As measured, In2Te (phase not stated) has a density of 6.47 g/cm³. At the PBEsol level, In2Te in Cm shows a lattice constant a of 13.12 Å, a lattice constant b of 4.367 Å, a lattice constant c of 6.500 Å, a density of 6.703 g/cm³, a mean distance to the nearest neighbour of 3.059 Å and a β of the conventional cell of 108.1 °.
According to HSE06, Pt2NbSnSe8 in P2/m (remark: doubtful: it includes the strain energy of another functional's geometry) has a formation energy of -0.50 eV/atom.